1. monoclinic Pd7Pt3 (C2/m): DFT-r2SCAN formation energy -0.03 eV/atom
2. monoclinic GaAgMg2Se3S (Cm): DFT-HSE06 formation energy -1.02 eV/atom
3. trigonal Rb2GeF6 (P-3m1): DFT-PBEsol formation energy -2.79 eV/atom
4. orthorhombic CdPb4Te5 (Immm): DFT-HSE06 formation energy -0.44 eV/atom
5. Ag3PO4 (R3c): DFT (LDA) (remark: doubtful: it includes the strain energy of another functional's geometry) formation energy -1.22 eV/atom [observed: Ag3PO4 (P-43n): formation enthalpy -988.31 kJ/mol]
6. tetragonal Al2In6Ba (P4/mmm): DFT-PBEsol formation energy -0.11 eV/atom
7. monoclinic NiMnS4 (C2/m), sheet, 1-layer: r2SCAN+rVV10 formation energy -0.56 eV/atom
8. tetragonal Ir5W4Mg (P4/mmm): PET-OMAD-S (machine-learned potential) formation energy -0.28 eV/atom
9. tetragonal Ni5SiSe2 (I4/mmm): rVV10 formation energy -0.35 eV/atom
10. Ir3Si (I4/mcm): rVV10 (remark: doubtful: it includes the strain energy of another functional's geometry) formation energy -0.27 eV/atom [observed: formation enthalpy -36.7 kcal/mol (298 K)]
11. orthorhombic CuPt2Co2 (Imm2): DFT-HSE06 (remark: doubtful: it includes the strain energy of another functional's geometry) formation energy -0.20 eV/atom
12. monoclinic VTiN (P2_1/c): DFT-PBEsol formation energy -1.30 eV/atom
13. Sr4CaTe5 (I4/mmm): DFT (LDA) (remark: doubtful: it includes the strain energy of another functional's geometry) formation energy -1.83 eV/atom
14. trigonal Sn3Ga3Au4 (P3m1): SCAN+rVV10 (remark: doubtful: it includes the strain energy of another functional's geometry) formation energy -0.26 eV/atom
15. tetragonal Pd8W (I4/mmm): DFT-PBEsol formation energy -0.14 eV/atom
16. β-SrHN: DFT-HSE06 (remark: doubtful: it includes the strain energy of another functional's geometry) formation energy -0.71 eV/atom